PBE+D3(BJ) predicts that a sheet of SnMoS2Se2 (Cm) (1 layer) has a work function of 5.4 eV. r2SCAN+D4 predicts that the (11-20) surface of alumina (R-3) (9.6-Å-thick slab) has a calculated min. direct gap of 4.408 eV. In experiments on bulk Al2O3 (hR10, R-3c), the band gap is 8.7 eV (ceramic, >99% purity). PBE+D3(BJ) gives a sheet of RuOCl2 (Immm) (1 layer) a DOS within ~0.2 eV of E_F of 0.251 states/eV per atom. optB88-vdW predicts that a sheet of PbSnO₂Cl₂ (Pc) (2L) has a calculated band gap of 2.0 eV. PBE+D3 gives AlGaPSb (Pm) a volume per atom of 25 Å3/atom. PBE predicts that the (11-20) surface of KAgIn₂Se₂ (P-3m1) (8.1-Å-thick slab) has a mean nearest-neighbour (NN) spacing of 2.787 Å, a z_max − z_min of the slab's atomic positions of 7.121 Å and a minimum interatomic distance of 2.640 Å. PBE predicts that the (110) surface of BaNi2As2 (C2/m) (11.8 Å film) has a mean nearest-neighbour (NN) spacing of 2.499 Å, a z_max − z_min of the slab's atomic positions of 10.83 Å and a minimum interatomic distance of 2.281 Å. PBE gives silicon-site boron (BSi) (site 1 of 4) in GeSi₂N₄ (Pm) (1 in every 8 substituted) (remark: doubtful: the moment doesn't fit the electron count, so bands are partly filled on this k-mesh) a total magnetic moment per cell of 0.750 Bohr magnetons and a maximum local spin moment of 0.169 Bohr magnetons.